First-principles data

Crystal, Space group, Case, Theory, Remark, Hole effective mass m_h* harmonically averaged over directions [m_e]
rhombohedral InAl₃O₆ (indium aluminum oxide), R3, -, DFT-PBEsol, doubtful, 2.141
rhombohedral WSSe, R3m, "sheet, 1 layer", RPBE, -, 0.470